At the r2SCAN meta-GGA level, CsTaSe3 (P63/mmc) shows a D_calc of 5.89 g cm⁻³, a formation energy ΔEcp relative to the most competing phases of 19 meV atom⁻¹, a cohesive energy (E_coh) of 4.41 eV atom⁻¹ and an electronic DOS g(EF) of 0.31 per eV per atom.
According to r²SCAN+rVV10, Sc₃SbS₆ (No. 146) has an average volume per atom of 21.9 Å³ per atom.
At the HSEsol level, Li₄BaSrTe₄ (No. 123) shows a formation energy from the elements of -1.44 eV atom⁻¹.
At the r2SCAN meta-GGA level, LiPdH3 (Pm-3m) shows a H s component of N(EF) of 0.048 per eV per atom of any kind.